First-principles data

We ran optB88-vdW//rev-vdW-DF2 on atomic Cl adsorbed on Si-terminated hexagonal MoSi2(10-11) (remark: the same calculation in rev-vdW-DF2 missed its lab check on binding energies) and found that its adsorption Gibbs free energy ΔG_ads(T, p) at T = 200 °C and p = 10 Pa, harmonic approximation is -2.55 eV, its adsorption Gibbs free energy ΔG_ads(T, p) at T = 300 °C and p = 10 Pa, harmonic approximation is -2.34 eV and its adsorption Gibbs free energy ΔG_ads(T, p) at T = 400 °C and p = 10 Pa, harmonic approximation is -2.13 eV.

When CH3CH2CH3* on Rh(111) is calculated with optB88-vdW//rev-vdW-DF2 (remark: the same calculation in rev-vdW-DF2 missed its lab check on binding energies), the adsorption Gibbs free energy ΔG_ads(T, p) at T = 200 °C and p = 10 Pa, harmonic approximation is 0.56 eV, the adsorption Gibbs free energy ΔG_ads(T, p) at T = 300 °C and p = 10 Pa, harmonic approximation is 0.78 eV and the adsorption Gibbs free energy ΔG_ads(T, p) at T = 400 °C and p = 10 Pa, harmonic approximation is 1.00 eV.

We ran RPBE//rev-vdW-DF2 on CH3CCH/Al3Ta(110) (Al-terminated) (remark: the same calculation in rev-vdW-DF2 missed its lab check on binding energies) and found that its adsorption Gibbs free energy ΔG_ads(T, p) at T = 200 °C and p = 10 Pa, harmonic approximation is 0.36 eV, its adsorption Gibbs free energy ΔG_ads(T, p) at T = 300 °C and p = 10 Pa, harmonic approximation is 0.62 eV and its adsorption Gibbs free energy ΔG_ads(T, p) at T = 400 °C and p = 10 Pa, harmonic approximation is 0.88 eV.

We ran r²SCAN+rVV10//rev-vdW-DF2 on CHCCCH adsorbed on Mo(321) (remark: the same calculation in rev-vdW-DF2 missed its lab check on binding energies) and found that its adsorption Gibbs free energy ΔG_ads(T, p) at T = 200 °C and p = 10 Pa, harmonic approximation is -4.85 eV, its adsorption Gibbs free energy ΔG_ads(T, p) at T = 300 °C and p = 10 Pa, harmonic approximation is -4.56 eV and its adsorption Gibbs free energy ΔG_ads(T, p) at T = 400 °C and p = 10 Pa, harmonic approximation is -4.28 eV.

When HiPr-amd adsorbed on Co/Si-terminated CoSi2(110) (HiPr-amd: N,N'-diisopropylacetamidine) is calculated with rev-vdW-DF2 (remark: this method missed its lab check on binding energies), the adsorption Gibbs free energy ΔG_ads(T, p) at T = 200 °C and p = 10 Pa, harmonic approximation is -0.12 eV, the adsorption Gibbs free energy ΔG_ads(T, p) at T = 300 °C and p = 10 Pa, harmonic approximation is 0.22 eV and the adsorption Gibbs free energy ΔG_ads(T, p) at T = 400 °C and p = 10 Pa, harmonic approximation is 0.55 eV.

When AlCl* on W(110) is calculated with RPBE//rev-vdW-DF2 (remark: the same calculation in rev-vdW-DF2 missed its lab check on binding energies), the adsorption Gibbs free energy ΔG_ads(T, p) at T = 200 °C and p = 10 Pa, harmonic approximation is -1.36 eV, the adsorption Gibbs free energy ΔG_ads(T, p) at T = 300 °C and p = 10 Pa, harmonic approximation is -1.12 eV and the adsorption Gibbs free energy ΔG_ads(T, p) at T = 400 °C and p = 10 Pa, harmonic approximation is -0.90 eV.

When Al(CH2CHCH2)(N(CH3)2)2 adsorbed on the mixed Al/Co termination of CoAl(110) is calculated with r²SCAN+rVV10//rev-vdW-DF2 (remark: the same calculation in rev-vdW-DF2 missed its lab check on binding energies; the program warned about an electronic state; the slab's lower magnetic state isn't used), the adsorption Gibbs free energy ΔG_ads(T, p) at T = 200 °C and p = 10 Pa, harmonic approximation is -1.86 eV, the adsorption Gibbs free energy ΔG_ads(T, p) at T = 300 °C and p = 10 Pa, harmonic approximation is -1.49 eV and the adsorption Gibbs free energy ΔG_ads(T, p) at T = 400 °C and p = 10 Pa, harmonic approximation is -1.12 eV.

When CH3I adsorbed on Ni-terminated δ-Ni2Si(100) (axes b < a < c) is calculated with r²SCAN+rVV10//rev-vdW-DF2 (remark: the same calculation in rev-vdW-DF2 missed its lab check on binding energies), the adsorption Gibbs free energy ΔG_ads(T, p) at T = 200 °C and p = 10 Pa, harmonic approximation is -0.14 eV, the adsorption Gibbs free energy ΔG_ads(T, p) at T = 300 °C and p = 10 Pa, harmonic approximation is 0.09 eV and the adsorption Gibbs free energy ΔG_ads(T, p) at T = 400 °C and p = 10 Pa, harmonic approximation is 0.31 eV.

We ran RPBE//rev-vdW-DF2 on NH3 on the N/Ti-terminated (100) surface of TiN (remark: the same calculation in rev-vdW-DF2 missed its lab check on binding energies) and found that its adsorption Gibbs free energy ΔG_ads(T, p) at T = 200 °C and p = 10 Pa, harmonic approximation is 0.74 eV, its adsorption Gibbs free energy ΔG_ads(T, p) at T = 300 °C and p = 10 Pa, harmonic approximation is 0.96 eV and its adsorption Gibbs free energy ΔG_ads(T, p) at T = 400 °C and p = 10 Pa, harmonic approximation is 1.17 eV.

When I atom adsorbed on the Si/Ti-terminated (0001) surface of Ti5Si3 is calculated with optB88-vdW//rev-vdW-DF2 (remark: the same calculation in rev-vdW-DF2 missed its lab check on binding energies; the program warned about an electronic state), the adsorption Gibbs free energy ΔG_ads(T, p) at T = 200 °C and p = 10 Pa, harmonic approximation is -3.02 eV, the adsorption Gibbs free energy ΔG_ads(T, p) at T = 300 °C and p = 10 Pa, harmonic approximation is -2.81 eV and the adsorption Gibbs free energy ΔG_ads(T, p) at T = 400 °C and p = 10 Pa, harmonic approximation is -2.61 eV.

We ran rev-vdW-DF2 on Al(CH3CH(CH2)CH3)2(dmap) adsorbed on Al/Ni-terminated NiAl(110) (dmap: 1-dimethylamino-2-propoxide) (remark: this method missed its lab check on binding energies) and found that its adsorption Gibbs free energy ΔG_ads(T, p) at T = 200 °C and p = 10 Pa, harmonic approximation is -0.32 eV, its adsorption Gibbs free energy ΔG_ads(T, p) at T = 300 °C and p = 10 Pa, harmonic approximation is -0.01 eV and its adsorption Gibbs free energy ΔG_ads(T, p) at T = 400 °C and p = 10 Pa, harmonic approximation is 0.29 eV.

When RuCl2(CO)3* on Ru(0001) is calculated with r²SCAN+rVV10//rev-vdW-DF2 (remark: the same calculation in rev-vdW-DF2 missed its lab check on binding energies; some starts fell apart, so it may be short-lived), the adsorption Gibbs free energy ΔG_ads(T, p) at T = 200 °C and p = 10 Pa, harmonic approximation is -4.03 eV, the adsorption Gibbs free energy ΔG_ads(T, p) at T = 300 °C and p = 10 Pa, harmonic approximation is -3.75 eV and the adsorption Gibbs free energy ΔG_ads(T, p) at T = 400 °C and p = 10 Pa, harmonic approximation is -3.47 eV.

When HfCl4 on the Hf/N-terminated (100) surface of HfN is calculated with optB88-vdW//rev-vdW-DF2 (remark: the same calculation in rev-vdW-DF2 missed its lab check on binding energies; the program warned about an electronic state), the adsorption Gibbs free energy ΔG_ads(T, p) at T = 200 °C and p = 10 Pa, harmonic approximation is -3.09 eV, the adsorption Gibbs free energy ΔG_ads(T, p) at T = 300 °C and p = 10 Pa, harmonic approximation is -2.80 eV and the adsorption Gibbs free energy ΔG_ads(T, p) at T = 400 °C and p = 10 Pa, harmonic approximation is -2.52 eV.

We ran rev-vdW-DF2 on CH3CHNCH3 adsorbed on Al/Sc-terminated Al3Sc(111) (remark: this method missed its lab check on binding energies) and found that its adsorption Gibbs free energy ΔG_ads(T, p) at T = 200 °C and p = 10 Pa, harmonic approximation is -0.39 eV, its adsorption Gibbs free energy ΔG_ads(T, p) at T = 300 °C and p = 10 Pa, harmonic approximation is -0.11 eV and its adsorption Gibbs free energy ΔG_ads(T, p) at T = 400 °C and p = 10 Pa, harmonic approximation is 0.17 eV.

We ran rev-vdW-DF2 on BHCl2* on Ir(111) (remark: this method missed its lab check on binding energies; some starts fell apart, so it may be short-lived) and found that its adsorption Gibbs free energy ΔG_ads(T, p) at T = 200 °C and p = 10 Pa, harmonic approximation is 0.00 eV, its adsorption Gibbs free energy ΔG_ads(T, p) at T = 300 °C and p = 10 Pa, harmonic approximation is 0.26 eV and its adsorption Gibbs free energy ΔG_ads(T, p) at T = 400 °C and p = 10 Pa, harmonic approximation is 0.52 eV.

We ran r²SCAN+rVV10//rev-vdW-DF2 on SiBr3Cl/Mo3Si(110) (Si-terminated) (remark: the same calculation in rev-vdW-DF2 missed its lab check on binding energies) and found that its adsorption Gibbs free energy ΔG_ads(T, p) at T = 200 °C and p = 10 Pa, harmonic approximation is 0.65 eV, its adsorption Gibbs free energy ΔG_ads(T, p) at T = 300 °C and p = 10 Pa, harmonic approximation is 0.90 eV and its adsorption Gibbs free energy ΔG_ads(T, p) at T = 400 °C and p = 10 Pa, harmonic approximation is 1.16 eV.

We ran r²SCAN+rVV10//rev-vdW-DF2 on the Si-terminated TiSi(210) slab with SiBr3N(CH3)2 adsorbed (bulk axes b < c < a) (remark: the same calculation in rev-vdW-DF2 missed its lab check on binding energies) and found that its adsorption Gibbs free energy ΔG_ads(T, p) at T = 200 °C and p = 10 Pa, harmonic approximation is 0.35 eV, its adsorption Gibbs free energy ΔG_ads(T, p) at T = 300 °C and p = 10 Pa, harmonic approximation is 0.63 eV and its adsorption Gibbs free energy ΔG_ads(T, p) at T = 400 °C and p = 10 Pa, harmonic approximation is 0.91 eV.

We ran optB88-vdW//rev-vdW-DF2 on IrF3 adsorbed on Al/Ir-terminated IrAl(110) (remark: the same calculation in rev-vdW-DF2 missed its lab check on binding energies) and found that its adsorption Gibbs free energy ΔG_ads(T, p) at T = 200 °C and p = 10 Pa, harmonic approximation is -3.94 eV, its adsorption Gibbs free energy ΔG_ads(T, p) at T = 300 °C and p = 10 Pa, harmonic approximation is -3.64 eV and its adsorption Gibbs free energy ΔG_ads(T, p) at T = 400 °C and p = 10 Pa, harmonic approximation is -3.34 eV.

When PF3 on Si-terminated MnP-type RhSi(011), axes b < a < c is calculated with rev-vdW-DF2 (remark: this method missed its lab check on binding energies), the adsorption Gibbs free energy ΔG_ads(T, p) at T = 200 °C and p = 10 Pa, harmonic approximation is 0.09 eV, the adsorption Gibbs free energy ΔG_ads(T, p) at T = 300 °C and p = 10 Pa, harmonic approximation is 0.34 eV and the adsorption Gibbs free energy ΔG_ads(T, p) at T = 400 °C and p = 10 Pa, harmonic approximation is 0.58 eV.

We ran RPBE//rev-vdW-DF2 on HCN adsorbed on Si-terminated TaSi2(10-12) (remark: the same calculation in rev-vdW-DF2 missed its lab check on binding energies) and found that its adsorption Gibbs free energy ΔG_ads(T, p) at T = 200 °C and p = 10 Pa, harmonic approximation is 0.06 eV, its adsorption Gibbs free energy ΔG_ads(T, p) at T = 300 °C and p = 10 Pa, harmonic approximation is 0.33 eV and its adsorption Gibbs free energy ΔG_ads(T, p) at T = 400 °C and p = 10 Pa, harmonic approximation is 0.59 eV.

We ran RPBE//rev-vdW-DF2 on NHNH on β-Mo2N(001) with both Mo and N atoms in the terminating layer (remark: the same calculation in rev-vdW-DF2 missed its lab check on binding energies) and found that its adsorption Gibbs free energy ΔG_ads(T, p) at T = 200 °C and p = 10 Pa, harmonic approximation is -1.21 eV, its adsorption Gibbs free energy ΔG_ads(T, p) at T = 300 °C and p = 10 Pa, harmonic approximation is -0.94 eV and its adsorption Gibbs free energy ΔG_ads(T, p) at T = 400 °C and p = 10 Pa, harmonic approximation is -0.67 eV.

When cyclo[CH2CH2CH2CH2CHCH] adsorbed on Si-terminated C54-TiSi2(111) is calculated with optB88-vdW//rev-vdW-DF2 (remark: the same calculation in rev-vdW-DF2 missed its lab check on binding energies), the adsorption Gibbs free energy ΔG_ads(T, p) at T = 200 °C and p = 10 Pa, harmonic approximation is 0.51 eV, the adsorption Gibbs free energy ΔG_ads(T, p) at T = 300 °C and p = 10 Pa, harmonic approximation is 0.79 eV and the adsorption Gibbs free energy ΔG_ads(T, p) at T = 400 °C and p = 10 Pa, harmonic approximation is 1.06 eV.

We ran r²SCAN+rVV10//rev-vdW-DF2 on SiCl2I2 adspecies on the Si-terminated (011) surface of IrSi (cell axes b < a < c) (remark: the same calculation in rev-vdW-DF2 missed its lab check on binding energies) and found that its adsorption Gibbs free energy ΔG_ads(T, p) at T = 200 °C and p = 10 Pa, harmonic approximation is 0.43 eV, its adsorption Gibbs free energy ΔG_ads(T, p) at T = 300 °C and p = 10 Pa, harmonic approximation is 0.69 eV and its adsorption Gibbs free energy ΔG_ads(T, p) at T = 400 °C and p = 10 Pa, harmonic approximation is 0.94 eV.

When SiH3CH2CHCH2 on the Ni/Si-terminated (111) surface of NiSi is calculated with rev-vdW-DF2 (remark: this method missed its lab check on binding energies; some starts fell apart, so it may be short-lived), the adsorption Gibbs free energy ΔG_ads(T, p) at T = 200 °C and p = 10 Pa, harmonic approximation is -0.30 eV, the adsorption Gibbs free energy ΔG_ads(T, p) at T = 300 °C and p = 10 Pa, harmonic approximation is -0.01 eV and the adsorption Gibbs free energy ΔG_ads(T, p) at T = 400 °C and p = 10 Pa, harmonic approximation is 0.27 eV.

We ran r²SCAN+rVV10//rev-vdW-DF2 on O2 adsorbed on Si-terminated ZrSi2(021) (axes c < a < b) (remark: the same calculation in rev-vdW-DF2 missed its lab check on binding energies; some starts fell apart, so it may be short-lived) and found that its adsorption Gibbs free energy ΔG_ads(T, p) at T = 200 °C and p = 10 Pa, harmonic approximation is -1.64 eV, its adsorption Gibbs free energy ΔG_ads(T, p) at T = 300 °C and p = 10 Pa, harmonic approximation is -1.40 eV and its adsorption Gibbs free energy ΔG_ads(T, p) at T = 400 °C and p = 10 Pa, harmonic approximation is -1.16 eV.

We ran r²SCAN+rVV10//rev-vdW-DF2 on Al(CH3)2Cl/Al3Ti(110) (Al-terminated) (remark: the same calculation in rev-vdW-DF2 missed its lab check on binding energies; an adsorbate has partly split; some starts fell apart, so it may be short-lived) and found that its adsorption Gibbs free energy ΔG_ads(T, p) at T = 200 °C and p = 10 Pa, harmonic approximation is 0.20 eV, its adsorption Gibbs free energy ΔG_ads(T, p) at T = 300 °C and p = 10 Pa, harmonic approximation is 0.46 eV and its adsorption Gibbs free energy ΔG_ads(T, p) at T = 400 °C and p = 10 Pa, harmonic approximation is 0.72 eV.

When the CH3C(O)CHCCH2–ScSi(010) adsorption system (scandium/silicon surface termination, Miller indices in the c < a < b setting) is calculated with RPBE//rev-vdW-DF2 (remark: the same calculation in rev-vdW-DF2 missed its lab check on binding energies; the program warned about an electronic state), the adsorption Gibbs free energy ΔG_ads(T, p) at T = 200 °C and p = 10 Pa, harmonic approximation is -1.06 eV, the adsorption Gibbs free energy ΔG_ads(T, p) at T = 300 °C and p = 10 Pa, harmonic approximation is -0.75 eV and the adsorption Gibbs free energy ΔG_ads(T, p) at T = 400 °C and p = 10 Pa, harmonic approximation is -0.45 eV.

When Ni(tmeda)Cl2 adsorbed on Ni(111) (tmeda: tetramethylethylenediamine) is calculated with optB88-vdW//rev-vdW-DF2 (remark: the same calculation in rev-vdW-DF2 missed its lab check on binding energies; some starts fell apart, so it may be short-lived), the adsorption Gibbs free energy ΔG_ads(T, p) at T = 200 °C and p = 10 Pa, harmonic approximation is -1.08 eV, the adsorption Gibbs free energy ΔG_ads(T, p) at T = 300 °C and p = 10 Pa, harmonic approximation is -0.83 eV and the adsorption Gibbs free energy ΔG_ads(T, p) at T = 400 °C and p = 10 Pa, harmonic approximation is -0.57 eV.

We ran optB88-vdW//rev-vdW-DF2 on Co(CO)3(NO) on the Co/Si-terminated (100) surface of CoSi (remark: the same calculation in rev-vdW-DF2 missed its lab check on binding energies; a pose with a barely broken bond is lower; some starts fell apart, so it may be short-lived) and found that its adsorption Gibbs free energy ΔG_ads(T, p) at T = 200 °C and p = 10 Pa, harmonic approximation is -0.46 eV, its adsorption Gibbs free energy ΔG_ads(T, p) at T = 300 °C and p = 10 Pa, harmonic approximation is -0.16 eV and its adsorption Gibbs free energy ΔG_ads(T, p) at T = 400 °C and p = 10 Pa, harmonic approximation is 0.14 eV.

We ran rev-vdW-DF2 on CO/RuAl(100) (Al-terminated) (remark: this method missed its lab check on binding energies) and found that its adsorption Gibbs free energy ΔG_ads(T, p) at T = 200 °C and p = 10 Pa, harmonic approximation is 0.24 eV, its adsorption Gibbs free energy ΔG_ads(T, p) at T = 300 °C and p = 10 Pa, harmonic approximation is 0.46 eV and its adsorption Gibbs free energy ΔG_ads(T, p) at T = 400 °C and p = 10 Pa, harmonic approximation is 0.68 eV.

We ran r²SCAN+rVV10//rev-vdW-DF2 on the Si-terminated HfSi(210) slab with HCN adsorbed (bulk axes b < c < a) (remark: the same calculation in rev-vdW-DF2 missed its lab check on binding energies) and found that its adsorption Gibbs free energy ΔG_ads(T, p) at T = 200 °C and p = 10 Pa, harmonic approximation is -0.69 eV, its adsorption Gibbs free energy ΔG_ads(T, p) at T = 300 °C and p = 10 Pa, harmonic approximation is -0.43 eV and its adsorption Gibbs free energy ΔG_ads(T, p) at T = 400 °C and p = 10 Pa, harmonic approximation is -0.17 eV.

When the adsorbed C2H2 species on the N-terminated (10-11) facet of ε-phase TaN is calculated with r²SCAN+rVV10//rev-vdW-DF2 (remark: the same calculation in rev-vdW-DF2 missed its lab check on binding energies), the adsorption Gibbs free energy ΔG_ads(T, p) at T = 200 °C and p = 10 Pa, harmonic approximation is -2.71 eV, the adsorption Gibbs free energy ΔG_ads(T, p) at T = 300 °C and p = 10 Pa, harmonic approximation is -2.45 eV and the adsorption Gibbs free energy ΔG_ads(T, p) at T = 400 °C and p = 10 Pa, harmonic approximation is -2.19 eV.